Simulation summary

We ran r2SCAN+rVV10 on amorphous Si81Al19 oxynitride with 30% N (remark: a learned potential made the glass) and found that its material density is 2.639 g/cc, its Young's modulus is 129 GPa, its average cation CN is 4.03, its avg. bond length is 1.697 Å and its energy of formation is -2.34 eV/atom.